First-principles data

Within PBEsol on HSE06 geometries, a defect pair of Cl replacing O and Sc replacing Zr in monoclinic zirconia (charge +1, spin 1/2, on the O site with 3 Zr at a mean 2.09 Å, about C1 symmetry, nucleus: Cl with 3 O at 2.40 to 2.73 Å, 1 Sc at 2.41 Å and 3 Zr at 2.54 to 3.09 Å, part of the defect, 2.4 Å from the atom with the most spin) (remark: this charge is never the stable one; the isotropic part lacks core polarization; in a test radical the isotropic part was over 25% off the all-electron value) is found to have an isotropic ³⁵Cl hyperfine coupling a of 53.5 MHz and an axial ³⁵Cl hyperfine coupling b (A∥ = a + 2b) of 28.8 MHz.